## reduced-density amorphous InGaZnO4 (ρ = 5.24 g cm⁻³), In atom (neighbours O at 2.09, 2.11, 2.12, 2.17 and 2.22 Å; nearest metal In at 3.11 Å; 2.29 Å from the defect) at an O vacancy (charge +1; the missing O was bonded to 2 In and 1 Ga; nearest metals Ga at 1.8 Å, In at 2.3 Å, In at 2.4 Å, Ga at 3.2 Å and In at 3.4 Å)
LAK on r²SCAN geometries results
remark: a learned potential made the glass; this form is never the stable one in HSE06
s contribution to the local spin moment in the PAW sphere: 0.002 electrons
p-projected spin density integrated over the atomic PAW sphere: 0.001 electrons
spin-up minus spin-down d occupation in the atom's PAW sphere: 0.004 electrons